First-principles data

Crystal; Space group; Case; Method; Remark; Result
Co4Ga; I4/m; (101) surface, top layer half a plane of Ga, then Co; r2SCAN meta-GGA; -; surface energy 2.3 J/m²
C8H6Cl2O4; Pnma; F_{O} defect, 4c site (0.36, 0.25, 0.57), in equilibrium with the host's decomposition products; r²SCAN+rVV10 with HSE06 band edges; further charges may be stable; "formation energy with Fermi level at valence band top (charge +1) 1.23 eV; formation energy with Fermi level at valence band top (charge 0) 0.58 eV; formation energy with Fermi level at valence band top (charge -1) 3.20 eV"
Al1.25As0.75O3; R-3c; random solid solution; r2SCAN meta-GGA; "The cell didn't keep the structure that is given, since its atoms moved up to 2.1 Å from their sites, so its values are those of a distorted form; The semilocal gap was 0.09 eV narrower at other k-points than at the end members' valleys, so the gap is too wide by about that"; formation energy -2.4 eV per atom
diamond-cubic Ge; Fd-3m; Si on Ge's site next to Si on Ge's site; HSE06 hybrid DFT; shallow levels aren't counted; only stable charge 0 e
SrY2F8; C2/m; neutral V_{Y} defect, μ_Y at the Y-rich limit; r2SCAN meta-GGA; -; "unrelaxed formation energy 21.65 eV; change of net moment 1 μB"
beta-Zr; Im-3m; (110) surface, ending in Zr over Zr; r2SCAN meta-GGA; -; outer atoms move out from slab middle (Zr) -0.08 Å
beta-gallium oxide; C2/m; In_{Ga}–F_{O} center; HSE06 hybrid DFT; -; net spin moment (charge +1) 0 μB
Sc4AgGaAl2; R-3m; (10-11) surface, top layer half a plane of Ag, then Sc; r2SCAN meta-GGA; -; tensile surface stress averaged over directions 1.6 N/m